Calculated properties

Compound & Space group & System & Theory & Result \\
\hline
monoclinic HfO2 & P21/c & Mg on Hf's site, charge -2 & r²SCAN & 7th shortest Mg–O interatomic distance 2.47 Å; Mg–O stretching force constant for the 7th nearest O atom -1.7 eV/Å² \\
bromellite (beryllium oxide) & - & $\mathrm{Mg_{Be}}$ defect, in the q = -2 charge state & PBEsol & radial distance R of the 2 nearest O atoms from Mg 1.84 Å; k$_{stretch}$(Mg–O) for the 2 nearest O atoms 13.7 eV/Å²; Mg–O distance (3rd nearest O atom) 1.88 Å; Mg–O stretching force constant for the 3rd nearest O atom 10.4 eV/Å²; 4th shortest Mg–O interatomic distance 1.91 Å; Mg–O stretching force constant for the 4th nearest O atom 8.6 eV/Å² \\